GaMn$_{3}$(10-10) surface [P6$_{3}$/mmc], 8.8 Å slab by HSE12s (remark: not the ground state; doubtful: the cells may be in different spin or electronic states, so their differences needn't come from the stated change) => net magnetic moment μ 2.86 Bohr magnetons per atom
Pt$_{2}$TaSe$_{4}$STe [Cm] by LDA (remark: doubtful: it includes the strain energy of another functional's geometry) => ΔE$_{f}$ -0.45 eV atom⁻¹
Fe2AlGe [Pm-3m], neutral Al-on-Fe antisite, 32-atom cell, from the pure elements by SevenNet-l3i5 (machine-learned potential) => energy of formation 1.63 eV
TeO$_{3}$(10-10) surface [R-3c], 7.2 Å slab by HISS => computed lowest direct bandgap 3.213 eV
Zn$_{6}$AuMn [P4/mmm], Pd-for-Au substitution (PdAu), site fraction 1/4 by vdW-DF-cx => average DOS within approximately ±0.4 eV of the Fermi level 0.343 states/eV per atom, near-E$_{F}$ spin polarization -19.83 %, total spin magnetic moment of the cell 12.44 μB, largest on-site spin moment 3.093 μB
In$_{2}$ZnIr(0001) surface [P6$_{3}$/mmc], 8.6 Å slab by HSE => computed band-gap energy 0.00 eV
CsBr, slab cut parallel to the (10-10) plane, ≈13 Å thick, Cs → Rb substitution at the outermost Cs sites by r²SCAN => valence band maximum below the vacuum level 5.36 eV
Al$_{2}$In$_{2}$Sc$_{3}$N$_{7}$ [R-3m], Zn-for-In substitution (ZnIn), doped with 25% zinc by HSE (remark: doubtful: the moment doesn't fit the electron count, so bands are partly filled on this k-mesh) => computed largest spacing between adjacent energy levels near the Fermi level 0.433 eV, computed gap between the highest occupied and lowest unoccupied levels 0.000 eV, total spin magnetic moment of the cell 0.750 μB, largest on-site spin moment 0.421 μB
ZrPt6Ag [P4/mmm] by HSE => c$_{33}$ 295.7 GPa, c$_{44}$ 89.01 GPa, ν (Hill average) 0.350
Rh$_{5}$AgSe$_{8}$ [F-43m], Te-for-Se substitution (TeSe) (next to 4 Rh), doped with 12.5% tellurium by GGA-PBEsol => average DOS within approximately ±0.4 eV of the Fermi level 0.517 states/eV per atom
CuAg$_{3}$La$_{4}$(1 1 0) surface [P4/mmm], 7.8 Å slab by r²SCAN => surface energy σ 0.84 J/m^2
TiNbW2Al12 [Pmmm], neutral W-on-Al antisite (site 1 of 6), 32-atom cell by r²SCAN => average DOS within approximately ±0.4 eV of the Fermi level 0.316 states/eV per atom